Calculated properties

Cr<sub>2</sub>PBr<sub>2</sub>I in Pmm2 by LDA -> theoretical band gap 0.00 eV
Rh in Fm-3m by PBE -> bulk modulus 258 GPa; vs experiment: bulk modulus = 271 GPa (fcc)
LuOs<sub>2</sub>Si<sub>2</sub> in I4/mmm, +3% biaxial strain parallel to (100) by SCAN -> density of states within about 0.2 eV of the Fermi level 0.616 states/eV per atom
Fe<sub>3</sub>NiB<sub>2</sub> in Fmm2 by r²SCAN -> density of states within about 0.2 eV of the Fermi level 0.416 states/eV per atom, spin polarisation near the Fermi level -31.85 %, largest spin moment on one atom 2.397 μB
Na3LiNi4F12 in Pm by r²SCAN -> largest spin moment on one atom 1.740 μB
GeSiCSn in R3m by rev-vdW-DF2 -> volume 17.7 Å³/atom
NaCl-type NaI by HSE06 -> theoretical smallest direct gap 4.572 eV; vs experiment: band gap = 5.9 eV (rock salt, mostly low-temperature values)
ordered Mg<sub>0.5</sub>Zn<sub>0.5</sub>O in R-3m by WC (remark: doubtful: it includes the strain energy of another functional's geometry) -> energy relative to the Pmn21 structure -15.99 meV/atom
CuO<sub>2</sub> in Cmcm, P = 20 GPa by rev-vdW-DF2 -> density of states within about 0.2 eV of the Fermi level 0.771 states/eV per atom
Cs<sub>2</sub>HgPBr<sub>6</sub> in P4/mmm by SevenNet-l3i5 (machine-learned potential) -> lowest optical phonon at the zone centre (negative if imaginary) -221.2 cm⁻¹
Li<sub>2</sub>NbBiO<sub>6</sub> in R3 by HSE06@PBE -> theoretical smallest direct gap 1.458 eV
SrLaGaO<sub>4</sub> in I4mm, -1% uniaxial strain parallel to [110] by PBE0@PBE -> theoretical smallest direct gap 6.134 eV